Relaxed structures from a DFT study of Be on Zn's site in Zn4SeS3 (P-43m)

They can include metastable forms and reference structures, such as a clean host or a free molecule. Learned potentials proposed many of the starting structures, and made any amorphous part.

A periodic cell (BeS18Se6Zn23), relaxed in r2SCAN:
48
Lattice="-5.4591 -5.4591 5.4591 -5.4591 5.4591 5.4591 -5.4591 0 -10.9182" pbc="T T T"
Zn -6.826 -1.363 -9.518
S -8.193 -0.02 -8.164
Zn -6.823 1.392 -6.884
Zn -9.512 -1.439 -6.818
Se -10.914 0.001 -5.459
S -8.172 2.726 -5.478
Se -10.821 -5.366 -5.363
S -8.28 -2.837 -5.359
Se -5.472 -0.018 -5.444
Be -9.512 -4.059 -4.057
Zn -12.278 -1.436 -4.058
Zn -6.892 -1.435 -4.058
Zn -9.513 1.406 -4.06
S -10.816 -2.838 -2.826
S -13.629 -0.019 -2.741
S -8.187 -0.001 -2.729
S -2.718 0.011 -2.711
S -10.932 2.725 -2.719
Zn -6.89 -4.058 -1.437
Zn -14.975 -1.362 -1.368
Zn -9.516 -1.44 -1.439
Zn -4.056 -1.398 -1.398
Zn -12.345 1.395 -1.375
Zn -6.86 1.411 -1.401
Zn -9.528 4.1 -1.437
S -8.194 -2.74 0.001
Se -10.903 -0.018 -0.027
Se -5.46 0.004 0.005
S -8.193 2.762 -0.025
Zn -9.531 -4.057 1.414
Zn -12.351 -1.355 1.389
Zn -6.856 -1.41 1.403
Zn -9.511 1.405 1.375
Zn -4.061 1.401 1.426
Zn -6.857 4.072 1.4
S -13.744 0.099 2.63
S -10.941 -2.701 2.721
S -5.447 -2.741 2.734
S -8.186 0.004 2.723
S -10.913 2.726 2.722
S -5.454 2.756 2.748
Zn -6.827 -4.066 4.094
Zn -9.517 -1.399 4.06
Zn -6.858 1.407 4.058
Se -10.93 0.013 5.438
S -8.187 -2.737 5.467
S -8.166 2.75 5.466
Zn -9.504 1.397 6.848

A periodic cell (BeS18Se6Zn23, charge +2), relaxed in r2SCAN:
48
Lattice="-5.4591 -5.4591 5.4591 -5.4591 5.4591 5.4591 -5.4591 0 -10.9182" pbc="T T T"
Zn -6.959 -1.405 -9.375
Zn -6.938 1.206 -6.851
Zn -9.579 -1.509 -6.746
Se -5.415 0.007 -5.47
S -8.151 2.707 -5.488
S -8.165 -2.819 -5.38
Se -10.921 -0.016 -5.418
Se -11.079 -4.953 -4.937
Be -9.148 -4.08 -4.07
Zn -6.783 -1.418 -4.067
Zn -9.541 1.408 -4.055
S -11.065 -3.343 -3.332
S -8.116 0.041 -2.788
S -13.602 -0.004 -2.737
S -2.716 0.007 -2.692
S -10.903 2.758 -2.733
Zn -6.819 -4.029 -1.435
Zn -4.052 -1.379 -1.37
Zn -12.258 1.405 -1.4
Zn -6.81 1.461 -1.401
Zn -9.484 4.106 -1.437
Zn -9.094 -1.08 -1.105
S -8.146 -2.765 0.029
Se -10.881 -0.008 -0.024
Se -5.496 -0.012 0.001
S -8.17 2.773 -0.031
Zn -9.524 -4.047 1.439
Zn -12.29 -1.388 1.372
Zn -9.482 1.447 1.39
Zn -4.159 1.38 1.418
Zn -6.869 4.106 1.382
Zn -6.817 -1.421 1.457
S -13.628 0.068 2.645
S -10.92 -2.69 2.7
S -8.173 0.019 2.713
S -10.87 2.747 2.732
S -5.454 -2.786 2.777
S -2.898 -0.069 2.798
S -5.517 2.758 2.773
Zn -9.576 -1.319 4.005
Zn -6.978 -3.956 4.059
Zn -6.88 1.375 4.106
S -8.361 -2.713 5.429
Se -10.931 0.035 5.453
S -8.155 2.77 5.492
Zn -6.969 -1.414 6.697
Zn -9.521 1.408 6.84
Zn -9.259 -1.653 9.254

A periodic cell (BeS18Se6Zn23, charge -2), relaxed in r2SCAN:
48
Lattice="-5.4591 -5.4591 5.4591 -5.4591 5.4591 5.4591 -5.4591 0 -10.9182" pbc="T T T"
Zn -9.166 -1.876 -7.205
Zn -6.848 1.41 -6.882
Zn -9.497 4.025 -6.852
Se -10.762 -5.337 -5.423
Se -5.518 -0.063 -5.433
S -8.179 2.692 -5.444
S -8.271 -2.851 -5.085
Zn -12.193 -1.532 -4.18
Zn -9.557 1.318 -4.115
Zn -4.118 1.386 -4.053
Zn -12.214 4.13 -4.106
Be -9.475 -4.079 -3.959
Zn -6.904 -1.438 -3.941
S -10.81 -2.88 -2.798
S -13.566 -0.293 -2.808
S -10.858 2.734 -2.781
S -8.217 0.013 -2.677
S -2.773 -0.03 -2.73
Zn -12.841 1.804 -1.792
Zn -6.864 -4.119 -1.355
Zn -9.623 -1.393 -1.395
Zn -4.061 -1.436 -1.373
Zn -6.873 1.425 -1.401
Zn -9.523 4.05 -1.412
Se -11.041 0.093 -0.131
S -8.28 -2.751 -0.032
Se -5.491 -0.007 0.008
S -8.19 2.746 0.012
Zn -12.332 -1.311 1.331
Zn -9.612 1.37 1.328
Zn -7.008 -1.375 1.365
Zn -4.077 1.427 1.426
Zn -6.824 4.098 1.376
S -10.962 -2.684 2.714
S -5.713 -2.731 2.66
S -13.726 0.046 2.701
S -8.275 0.034 2.717
S -2.689 0.05 2.677
S -10.916 2.699 2.782
S -5.498 2.721 2.755
Zn -6.882 -4.107 4.063
Zn -9.59 -1.354 4.102
Zn -6.824 1.303 4.089
Se -5.329 -0.147 5.322
S -8.236 -2.777 5.407
S -8.088 2.767 5.413
Se -10.856 0.089 5.553
Zn -9.129 1.76 7.3

A periodic cell (BeS18Se6Zn23, charge -1, atomic moments summing to 0.5 μB), relaxed in r2SCAN with forces of up to 0.16 eV/Å left:
48
Lattice="-5.4591 -5.4591 5.4591 -5.4591 5.4591 5.4591 -5.4591 0 -10.9182" pbc="T T T"
Zn -9.305 -1.683 -6.98
Zn -6.835 1.406 -6.887
S -8.175 2.719 -5.481
Se -10.832 -5.389 -5.354
Se -5.496 -0.051 -5.447
S -8.304 -2.855 -5.147
Zn -9.52 1.352 -4.119
Be -9.533 -4.084 -3.971
Zn -6.885 -1.447 -3.995
Zn -12.304 4.04 -4.011
S -10.834 -2.836 -2.801
S -10.84 2.719 -2.759
S -8.195 0.008 -2.714
S -2.75 -0.004 -2.721
Zn -12.614 1.642 -1.568
Zn -6.885 -4.079 -1.411
Zn -9.586 -1.385 -1.423
Zn -4.066 -1.419 -1.385
Zn -6.864 1.41 -1.404
Zn -9.504 4.082 -1.43
Se -11.022 0.09 -0.129
S -8.241 -2.731 -0.031
Se -5.463 0.006 0.013
S -8.181 2.755 -0.007
Zn -12.341 -1.326 1.33
Zn -9.552 1.375 1.322
Zn -9.561 -4.06 1.392
Zn -6.896 -1.42 1.386
Zn -4.046 1.448 1.429
Zn -6.847 4.097 1.39
S -5.55 -2.776 2.703
S -10.961 -2.693 2.699
S -8.218 0.006 2.698
S -2.718 0.04 2.716
S -13.726 0.071 2.664
S -10.896 2.699 2.744
S -5.498 2.738 2.746
Zn -9.555 -1.378 4.046
Zn -6.847 -4.111 4.103
Zn -6.843 1.33 4.072
Zn -4.088 4.059 4.084
S -8.212 -2.735 5.413
Se -5.366 -0.108 5.359
S -8.142 2.732 5.439
Se -10.896 0.047 5.475
Zn -6.794 -1.46 6.795
Zn -9.402 1.467 6.965
S -8.17 -0.147 8.145

A periodic cell (BeS36Se12Zn47), relaxed in r2SCAN:
96
Lattice="5.4591 10.9182 5.4591 5.4591 5.4591 -10.9182 -5.4591 10.9182 -5.4591" pbc="T T T"
Zn 1.391 15.014 -12.361
Se -0.003 10.917 -10.916
S 2.714 13.665 -10.941
Se 0.001 16.375 -10.909
S 2.724 19.101 -10.919
Zn 4.094 9.483 -9.533
Zn 1.405 12.316 -9.511
Zn -1.413 14.971 -9.523
Zn 4.051 14.974 -9.533
Zn 1.406 17.773 -9.506
Zn 4.054 20.43 -9.531
S 5.559 8.096 -8.288
S 2.752 10.896 -8.2
S -0.028 13.633 -8.172
S 5.462 13.658 -8.191
S 2.724 16.364 -8.184
S 5.449 19.1 -8.19
S 2.729 21.83 -8.194
S 5.46 24.563 -8.194
Zn 4.098 6.848 -6.899
Zn 1.396 9.513 -6.871
Zn 6.861 9.486 -6.895
Zn 4.07 12.307 -6.872
Zn 1.379 14.969 -6.858
Zn 6.861 14.987 -6.857
Zn 4.048 17.771 -6.857
Zn 1.385 20.433 -6.869
Zn 6.848 20.431 -6.863
Zn 4.058 23.232 -6.865
Zn -1.44 12.306 -6.823
Se 0.004 5.458 -5.462
S 2.747 8.174 -5.488
Se 0.008 10.918 -5.459
Se 5.478 10.901 -5.483
S 2.729 13.638 -5.473
S 8.211 13.674 -5.456
Se 5.459 16.382 -5.456
S 2.711 19.102 -5.461
S 8.188 19.104 -5.462
Se -5.363 11.016 -5.363
S -2.828 13.554 -5.359
Se -0.022 16.359 -5.44
Zn 1.408 6.857 -4.054
Zn 4.061 9.509 -4.081
Zn -1.441 9.555 -4.068
Be -4.055 12.325 -4.055
Zn 1.412 12.314 -4.054
Zn 6.876 12.318 -4.075
Zn -1.435 14.946 -4.058
Zn 4.049 14.974 -4.075
Zn 9.558 15.011 -4.066
Zn 6.866 17.777 -4.052
Zn 4.047 20.431 -4.068
Zn 1.386 17.777 -4.041
S -2.825 11.021 -2.826
S 2.719 5.437 -2.708
S -0.023 8.205 -2.745
S 5.446 8.179 -2.73
S 2.736 10.903 -2.736
S -0.001 13.642 -2.736
S 5.457 13.643 -2.749
S -2.721 16.383 -2.721
S 2.726 16.371 -2.729
S 8.194 16.373 -2.735
S 0.003 19.133 -2.708
S 5.451 19.104 -2.735
S 2.724 21.831 -2.726
Zn 1.389 4.023 -1.365
Zn 4.048 6.848 -1.389
Zn -1.407 6.861 -1.407
Zn 1.385 9.515 -1.409
Zn -1.428 12.317 -1.428
Zn 4.061 12.312 -1.414
Zn 1.388 14.972 -1.406
Zn 6.851 14.972 -1.413
Zn -1.391 17.786 -1.392
Zn 4.056 17.774 -1.399
Zn 1.393 20.47 -1.36
Se 0.004 5.473 0.002
S 2.727 8.199 0.001
Se -0.014 10.928 -0.014
Se 5.462 10.924 -0.001
S 2.728 13.641 -0.011
S 8.183 13.644 -0.009
Se 0.003 16.377 0.003
S 2.724 19.104 0.002
Zn 1.412 6.863 1.411
Zn 4.062 9.528 1.401
Zn 1.407 12.315 1.407
Zn 6.865 12.318 1.406
Zn 4.056 14.972 1.388
Zn 1.409 17.77 1.409
S 2.748 10.927 2.747
S 5.457 13.645 2.728
S 2.731 16.366 2.731
Zn 4.093 12.312 4.092

A periodic cell (BeS18Se6Zn23), relaxed in HSE06:
48
Lattice="-5.4591 -5.4591 5.4591 -5.4591 5.4591 5.4591 -5.4591 0 -10.9182" pbc="T T T"
Zn -6.823 -1.363 -9.517
S -8.193 -0.024 -8.159
Zn -6.817 1.395 -6.889
Zn -9.517 -1.444 -6.815
Se -10.913 -0.002 -5.457
S -8.168 2.724 -5.478
Se -10.814 -5.368 -5.358
Se -5.482 -0.019 -5.441
S -8.287 -2.841 -5.35
Be -9.517 -4.063 -4.062
Zn -12.274 -1.442 -4.06
Zn -6.893 -1.441 -4.056
Zn -9.518 1.408 -4.061
S -10.804 -2.84 -2.833
S -13.625 -0.022 -2.745
S -8.189 0 -2.734
S -2.712 0.014 -2.705
S -10.933 2.725 -2.711
Zn -6.893 -4.06 -1.438
Zn -14.974 -1.362 -1.367
Zn -9.513 -1.441 -1.438
Zn -4.061 -1.392 -1.396
Zn -12.35 1.393 -1.369
Zn -6.86 1.407 -1.4
Zn -9.528 4.108 -1.437
S -8.193 -2.741 0.005
Se -10.906 -0.022 -0.032
Se -5.459 0.012 0.008
S -8.193 2.763 -0.026
Zn -9.533 -4.062 1.414
Zn -12.351 -1.354 1.388
Zn -6.853 -1.404 1.4
Zn -9.513 1.4 1.368
Zn -4.062 1.399 1.431
Zn -6.857 4.077 1.396
S -13.751 0.108 2.62
S -10.942 -2.703 2.721
S -5.448 -2.744 2.727
S -8.184 0.008 2.723
S -10.908 2.72 2.723
S -5.457 2.761 2.748
Zn -6.82 -4.066 4.102
Zn -9.519 -1.394 4.059
Zn -6.853 1.405 4.061
Se -10.931 0.018 5.435
S -8.195 -2.736 5.467
S -8.164 2.755 5.461
Zn -9.5 1.396 6.843

A periodic cell (BeS18Se6Zn23, charge +2), relaxed in HSE06 with forces of up to 0.12 eV/Å left:
48
Lattice="-5.4591 -5.4591 5.4591 -5.4591 5.4591 5.4591 -5.4591 0 -10.9182" pbc="T T T"
Zn -6.956 -1.416 -9.378
Zn -6.935 1.214 -6.845
Zn -9.573 -1.512 -6.75
Se -5.423 -0.003 -5.467
S -8.151 2.708 -5.476
S -8.172 -2.832 -5.379
Se -10.922 -0.018 -5.431
Se -11.085 -4.944 -4.918
Be -9.153 -4.079 -4.073
Zn -6.793 -1.428 -4.065
Zn -9.547 1.409 -4.055
S -11.061 -3.351 -3.337
S -8.117 0.044 -2.795
S -13.608 -0.005 -2.742
S -2.716 0.014 -2.689
S -10.894 2.768 -2.726
Zn -6.813 -4.041 -1.444
Zn -4.047 -1.386 -1.372
Zn -12.265 1.411 -1.413
Zn -6.82 1.459 -1.4
Zn -9.475 4.115 -1.44
Zn -9.09 -1.08 -1.101
S -8.124 -2.771 0.029
Se -10.888 0.008 -0.029
Se -5.502 -0.022 -0.009
S -8.179 2.772 -0.03
Zn -9.519 -4.052 1.43
Zn -12.283 -1.385 1.372
Zn -9.477 1.437 1.393
Zn -4.17 1.372 1.418
Zn -6.877 4.113 1.378
Zn -6.819 -1.412 1.465
S -13.634 0.076 2.625
S -10.921 -2.704 2.7
S -8.17 0.022 2.732
S -10.865 2.742 2.729
S -5.46 -2.783 2.776
S -2.888 -0.066 2.795
S -5.516 2.772 2.762
Zn -9.577 -1.325 4.006
Zn -6.978 -3.953 4.064
Zn -6.872 1.389 4.103
S -8.359 -2.714 5.444
Se -10.925 0.036 5.456
S -8.157 2.763 5.491
Zn -6.959 -1.411 6.705
Zn -9.522 1.411 6.843
Zn -9.268 -1.642 9.268

A periodic cell (BeS18Se6Zn23, charge -2), relaxed in HSE06:
48
Lattice="-5.4591 -5.4591 5.4591 -5.4591 5.4591 5.4591 -5.4591 0 -10.9182" pbc="T T T"
Zn -9.171 -1.877 -7.192
Zn -6.84 1.404 -6.883
Zn -9.497 4.024 -6.848
Se -10.751 -5.336 -5.408
Se -5.516 -0.062 -5.426
S -8.172 2.687 -5.443
S -8.284 -2.863 -5.084
Zn -12.186 -1.529 -4.181
Zn -9.561 1.306 -4.122
Zn -12.221 4.128 -4.096
Be -9.481 -4.082 -3.964
Zn -4.112 1.387 -4.045
Zn -6.909 -1.445 -3.942
S -10.803 -2.889 -2.809
S -13.567 -0.29 -2.808
S -10.853 2.731 -2.785
S -8.217 0.014 -2.677
S -2.769 -0.032 -2.725
Zn -12.814 1.782 -1.768
Zn -6.873 -4.123 -1.356
Zn -9.632 -1.39 -1.404
Zn -4.063 -1.435 -1.367
Zn -6.878 1.43 -1.393
Zn -9.526 4.062 -1.42
Se -11.056 0.106 -0.145
S -8.287 -2.749 -0.039
Se -5.489 0 0.009
S -8.201 2.755 0.014
Zn -12.336 -1.304 1.335
Zn -9.617 1.367 1.329
Zn -7.003 -1.379 1.356
Zn -4.077 1.435 1.422
Zn -6.821 4.107 1.372
S -10.967 -2.684 2.715
S -5.712 -2.736 2.662
S -8.269 0.031 2.713
S -2.696 0.05 2.681
S -13.738 0.06 2.686
S -10.918 2.696 2.786
S -5.503 2.724 2.754
Zn -6.875 -4.114 4.073
Zn -9.592 -1.347 4.1
Zn -6.82 1.296 4.09
Se -5.317 -0.165 5.305
S -8.233 -2.769 5.403
S -8.084 2.765 5.411
Se -10.846 0.106 5.559
Zn -9.124 1.764 7.299

A periodic cell (BeS18Se6Zn23, charge -1, net moment 1 μB), relaxed in HSE06:
48
Lattice="-5.4591 -5.4591 5.4591 -5.4591 5.4591 5.4591 -5.4591 0 -10.9182" pbc="T T T"
Zn -6.833 -1.393 -9.488
Zn -9.307 -1.681 -6.982
Zn -6.84 1.41 -6.892
Zn -9.525 4.064 -6.825
S -8.17 2.714 -5.462
Se -10.808 -5.372 -5.355
Se -5.506 -0.046 -5.448
S -8.302 -2.86 -5.163
Zn -12.238 -1.474 -4.114
Zn -9.525 1.344 -4.109
Be -9.521 -4.08 -3.988
Zn -6.89 -1.444 -3.987
S -10.812 -2.859 -2.808
S -10.865 2.718 -2.766
S -8.189 0.01 -2.702
S -2.74 -0.005 -2.718
Zn -12.617 1.63 -1.573
Zn -6.898 -4.069 -1.416
Zn -9.58 -1.394 -1.422
Zn -4.05 -1.417 -1.379
Zn -6.855 1.418 -1.402
Zn -9.518 4.072 -1.431
Se -11.014 0.081 -0.127
S -8.244 -2.735 -0.016
Se -5.459 0.003 0.009
S -8.19 2.749 -0.007
Zn -12.349 -1.306 1.342
Zn -9.567 1.374 1.328
Zn -9.558 -4.071 1.401
Zn -6.898 -1.411 1.381
Zn -4.061 1.439 1.425
Zn -6.851 4.084 1.393
S -5.542 -2.771 2.7
S -10.96 -2.686 2.689
S -8.223 0.006 2.696
S -2.725 0.029 2.716
S -13.754 0.083 2.666
S -10.896 2.708 2.755
S -5.484 2.748 2.756
Zn -9.552 -1.383 4.048
Zn -6.844 -4.104 4.102
Zn -6.835 1.334 4.066
S -8.21 -2.739 5.423
Se -5.374 -0.11 5.362
S -8.131 2.728 5.447
Se -10.913 0.042 5.465
Zn -9.424 1.454 6.941
S -8.174 -0.132 8.13

A periodic cell (BeS18Se6Zn23, charge +2), relaxed in DD-RSH-CAM with forces of up to 0.21 eV/Å left:
48
Lattice="-5.4591 -5.4591 5.4591 -5.4591 5.4591 5.4591 -5.4591 0 -10.9182" pbc="T T T"
Zn -6.95 -1.408 -9.381
Zn -6.928 1.223 -6.849
Zn -9.573 -1.515 -6.745
Se -5.421 0 -5.469
S -8.15 2.712 -5.476
S -8.175 -2.837 -5.373
Se -10.919 -0.018 -5.426
Se -11.068 -4.935 -4.911
Be -9.143 -4.079 -4.074
Zn -6.792 -1.429 -4.07
Zn -9.546 1.414 -4.057
S -11.046 -3.355 -3.342
S -8.119 0.043 -2.805
S -13.606 -0.001 -2.737
S -2.712 0.01 -2.686
S -10.893 2.772 -2.727
Zn -14.746 -1.618 -1.628
Zn -6.816 -4.043 -1.446
Zn -4.047 -1.387 -1.37
Zn -12.265 1.415 -1.412
Zn -6.821 1.457 -1.407
Zn -9.474 4.118 -1.442
Zn -9.1 -1.096 -1.119
S -8.129 -2.781 0.029
Se -10.892 0.001 -0.037
Se -5.51 -0.025 -0.011
S -8.181 2.77 -0.034
Zn -9.519 -4.058 1.435
Zn -12.287 -1.382 1.371
Zn -9.482 1.434 1.387
Zn -4.181 1.373 1.423
Zn -6.879 4.111 1.375
Zn -6.819 -1.423 1.465
S -13.641 0.081 2.621
S -10.922 -2.701 2.697
S -8.169 0.021 2.724
S -10.865 2.741 2.728
S -5.454 -2.792 2.778
S -2.891 -0.062 2.797
S -5.523 2.779 2.771
Zn -9.576 -1.323 4.006
Zn -6.973 -3.959 4.072
Zn -6.872 1.384 4.104
S -8.362 -2.715 5.451
Se -10.926 0.037 5.456
S -8.151 2.767 5.49
Zn -6.954 -1.414 6.715
Zn -9.515 1.41 6.839

A periodic cell (BeS18Se6Zn23), relaxed in DD-RSH-CAM:
48
Lattice="-5.4591 -5.4591 5.4591 -5.4591 5.4591 5.4591 -5.4591 0 -10.9182" pbc="T T T"
Zn -6.819 -1.359 -9.517
S -8.193 -0.025 -8.156
Zn -6.813 1.396 -6.892
Zn -9.515 -1.447 -6.811
Se -10.913 -0.002 -5.456
S -8.166 2.723 -5.48
Se -10.807 -5.36 -5.35
Se -5.484 -0.021 -5.439
S -8.294 -2.849 -5.342
Be -9.518 -4.064 -4.063
Zn -12.269 -1.445 -4.058
Zn -6.896 -1.444 -4.057
Zn -9.518 1.41 -4.061
S -10.796 -2.848 -2.84
S -13.623 -0.024 -2.746
S -8.189 0 -2.735
S -2.711 0.016 -2.703
S -10.935 2.724 -2.709
Zn -6.896 -4.06 -1.442
Zn -14.974 -1.359 -1.363
Zn -9.514 -1.444 -1.441
Zn -4.062 -1.393 -1.396
Zn -12.354 1.394 -1.365
Zn -6.86 1.406 -1.401
Zn -9.528 4.112 -1.441
S -8.194 -2.742 0.006
Se -10.905 -0.024 -0.035
Se -5.459 0.012 0.008
S -8.195 2.766 -0.029
Zn -9.536 -4.063 1.415
Zn -6.853 -1.405 1.4
Zn -12.355 -1.349 1.388
Zn -9.514 1.399 1.365
Zn -4.062 1.398 1.434
Zn -6.858 4.078 1.395
S -13.758 0.116 2.613
S -10.945 -2.7 2.719
S -5.447 -2.745 2.727
S -8.185 0.008 2.722
S -10.908 2.72 2.722
S -5.456 2.763 2.75
Zn -6.816 -4.067 4.106
Zn -9.519 -1.395 4.06
Zn -6.853 1.404 4.061
Se -10.932 0.02 5.433
S -8.194 -2.737 5.469
S -8.162 2.757 5.462
Zn -9.498 1.395 6.842

A periodic cell (BeS18Se6Zn23, charge -1, net moment 1 μB), relaxed in DD-RSH-CAM:
48
Lattice="-5.4591 -5.4591 5.4591 -5.4591 5.4591 5.4591 -5.4591 0 -10.9182" pbc="T T T"
Zn -6.837 -1.399 -9.478
Zn -9.311 -1.68 -6.982
Zn -6.837 1.414 -6.893
Zn -9.527 4.066 -6.817
S -8.169 2.714 -5.459
Se -5.509 -0.048 -5.448
Se -10.804 -5.371 -5.337
S -8.308 -2.868 -5.167
Zn -12.228 -1.481 -4.116
Zn -9.524 1.337 -4.113
Be -9.519 -4.081 -3.993
Zn -6.892 -1.448 -3.989
S -10.801 -2.869 -2.816
S -10.859 2.709 -2.761
S -8.189 0.009 -2.701
S -2.74 -0.002 -2.718
Zn -12.613 1.624 -1.571
Zn -6.9 -4.071 -1.416
Zn -9.586 -1.394 -1.425
Zn -4.05 -1.417 -1.38
Zn -6.854 1.42 -1.402
Zn -9.516 4.074 -1.432
Se -11.023 0.089 -0.14
S -8.247 -2.734 -0.02
Se -5.457 0.005 0.01
S -8.188 2.752 -0.006
Zn -12.353 -1.297 1.34
Zn -9.572 1.373 1.321
Zn -9.56 -4.07 1.401
Zn -6.901 -1.409 1.378
Zn -4.063 1.444 1.428
Zn -6.849 4.089 1.391
S -5.549 -2.77 2.702
S -10.964 -2.68 2.685
S -8.227 0.008 2.693
S -2.73 0.033 2.721
S -13.762 0.092 2.659
S -10.896 2.705 2.754
S -5.489 2.753 2.76
Zn -9.555 -1.38 4.049
Zn -6.841 -4.11 4.11
Zn -6.833 1.328 4.065
S -8.21 -2.737 5.421
Se -5.366 -0.12 5.353
S -8.127 2.728 5.441
Se -10.904 0.055 5.473
Zn -9.415 1.459 6.95
S -8.166 -0.142 8.132

A periodic cell (BeS18Se6Zn23, charge -2), relaxed in DD-RSH-CAM:
48
Lattice="-5.4591 -5.4591 5.4591 -5.4591 5.4591 5.4591 -5.4591 0 -10.9182" pbc="T T T"
Zn -9.189 -1.868 -7.168
Zn -6.837 1.409 -6.887
Zn -9.496 4.029 -6.841
Se -10.745 -5.333 -5.387
Se -5.519 -0.064 -5.426
S -8.168 2.688 -5.442
S -8.294 -2.875 -5.077
Zn -12.174 -1.549 -4.194
Zn -9.555 1.298 -4.128
Zn -12.232 4.115 -4.077
Be -9.477 -4.09 -3.962
Zn -4.118 1.392 -4.039
Zn -6.912 -1.446 -3.944
S -10.789 -2.904 -2.821
S -13.555 -0.305 -2.818
S -10.846 2.716 -2.784
S -8.213 0.015 -2.674
S -2.775 -0.028 -2.722
Zn -12.794 1.747 -1.739
Zn -6.875 -4.114 -1.351
Zn -9.642 -1.387 -1.418
Zn -4.06 -1.44 -1.364
Zn -6.873 1.438 -1.396
Zn -9.527 4.064 -1.425
Se -11.069 0.12 -0.161
S -8.302 -2.743 -0.042
Se -5.485 0.005 0.007
S -8.189 2.77 0.012
Zn -7.006 -1.376 1.347
Zn -12.347 -1.291 1.331
Zn -9.621 1.383 1.314
Zn -4.079 1.442 1.428
Zn -6.816 4.118 1.382
S -10.97 -2.661 2.713
S -5.716 -2.736 2.659
S -8.281 0.037 2.697
S -13.741 0.072 2.688
S -2.702 0.053 2.688
S -10.919 2.696 2.785
S -5.505 2.73 2.762
Zn -6.866 -4.123 4.079
Zn -9.587 -1.338 4.104
Zn -6.821 1.285 4.08
Se -5.305 -0.176 5.291
S -8.237 -2.774 5.395
S -8.076 2.756 5.406
Se -10.835 0.123 5.573
Zn -9.139 1.739 7.285
